{"compound": "ScNi₂BiO₆", "space_group": "No. 146", "method": "r²SCAN+U", "density [g/cm³]": 6.83, "energy above competing phases [meV/atom]": 7}